{"compound": "the reaction SiH2I2* → SiH2I* + I* on Ru/Si-terminated CsCl-type RuSi(110) precovered with 7.2 Cl per nm²", "system": "0.97 nm² cell", "method": "harmonic transition-state theory on optB88-vdW//rev-vdW-DF2", "remark": "the same calculation in rev-vdW-DF2 missed its lab check on clean surfaces' barriers; the layer rearranges into a higher form than its reference, and a lower one may exist; the surface itself rearranges; only an estimate, as no saddle converged", "log10 of the backward rate constant in s⁻¹ (300 °C, per site at unit coverages)": 5.3}
{"compound": "the reaction RhCl(CO)2* + Si* → Rh(CO)2* + SiCl* on Rh(111)", "method": "harmonic transition-state theory on RPBE//rev-vdW-DF2", "remark": "a ligand is bound by another atom than usual", "log10 of the backward rate constant in s⁻¹ (300 °C, per site at unit coverages)": 5.0}
{"compound": "reaction Si2H6* + Cl* → SiH3SiH2* + HCl* on Si-terminated MnP-type RhSi(011) (axes b < a < c) precovered with 8.8 Cl per nm²", "system": "supercell area of 1.58 nm²", "method": "harmonic transition-state theory on rev-vdW-DF2", "remark": "this method missed its lab check on clean surfaces' barriers; an adsorbed state may be short-lived; DFT didn't follow the whole path", "log10 of the backward rate constant in s⁻¹ (300 °C, per site at unit coverages)": 4.5}
{"compound": "cleavage of SiH3CH3* into SiH2CH3* + H* on a NbSi2(10-12) slab terminated by Si and pre-covered by 7.8 CH3 per nm²", "system": "supercell area of 1.53 nm²", "method": "harmonic transition-state theory on r²SCAN+rVV10//rev-vdW-DF2", "remark": "the same calculation in rev-vdW-DF2 missed its lab check on clean surfaces' barriers; the surface itself rearranges; the layer rearranges into a higher form than its reference, and a lower one may exist; an adsorbed state may be short-lived; the barrier may be far too high, as the path may not begin at the reactant's lowest pose; may include a further rebuilding of the surface", "log10 of the backward rate constant in s⁻¹ (300 °C, per site at unit coverages)": 9.1}
{"compound": "HI* → H* + I* on Si-terminated NiSi2(111) with 6.9 I/nm² preadsorbed", "system": "supercell area of 1.15 nm²", "method": "harmonic transition-state theory on rev-vdW-DF2", "remark": "this method missed its lab check on clean surfaces' barriers", "log10 of the backward rate constant in s⁻¹ (300 °C, per site at unit coverages)": 2.1}
{"compound": "reaction Sc(N(CH3)2)2* + H* → Sc(N(CH3)2)* + HN(CH3)2* on Sc/Si-terminated ScSi(010) (axes c < a < b)", "method": "harmonic transition-state theory on optB88-vdW//rev-vdW-DF2", "remark": "the same calculation in rev-vdW-DF2 missed its lab check on barriers; the saddle is only one stage's, and another may be higher; DFT didn't follow the whole path", "log10 of the backward rate constant in s⁻¹ (300 °C, per site at unit coverages)": 12.2}
{"compound": "reaction Mo(CH2CHCH2)Cp(CO)2* + O* → MoCp(CO)2* + CH2CH(CH2)O* on Mo(321)", "method": "harmonic transition-state theory on optB88-vdW//rev-vdW-DF2", "remark": "the same calculation in rev-vdW-DF2 missed its lab check on barriers; the path may rise further; the barrier may be far too high, as the path may not begin at the reactant's lowest pose; only an estimate, as no saddle converged", "log10 of the backward rate constant in s⁻¹ (300 °C, per site at unit coverages)": 3.2}
{"compound": "Si3H8(ad) → SiH3SiH2SiH2(ad) + H(ad) on Ni/Si-terminated NiSi(111) precovered with PF3 at 2.6 × 10¹⁴ cm⁻²", "system": "supercell area of 1.16 nm²", "method": "harmonic transition-state theory on RPBE//rev-vdW-DF2", "log10 of the backward rate constant in s⁻¹ (300 °C, per site at unit coverages)": -0.2}